FeSi-type ZrSb by HSE03 → DOS within ~0.2 eV of E$_F$ 0.354 states/eV per atom, Voigt–Reuss–Hill shear modulus 66.38 GPa, VRH-averaged elastic modulus E 166.8 GPa, elastic stiffness constant C$_{11}$ 227.6 GPa, elastic stiffness constant C$_{12}$ 57.42 GPa, elastic stiffness constant C$_{44}$ 56.18 GPa